First-principles data

| Compound | Symmetry | Method | Electronic density of states at the Fermi level N(E_F) [per eV per atom] |
|---|---|---|---|
| LaPt2As2 | I4/mmm, #139 | DFT-r2SCAN | 0.49 |